Calculated properties

Crystal; System; Functional; Remark; Stable charge state at the VBM of ZnO [e]; Stable charge state at the CBM of ZnO [e]
an O vacancy with added 2 H near the interface of amorphous Al2O3 on ZnO(11-20); 0.5 Å into the ZnO from interface 1; HISS; "one site in one model; shallow levels aren't counted; the passivant doesn't stay bonded at the defect; a nearby site is lower; a lower state of another sort isn't counted"; 4; 2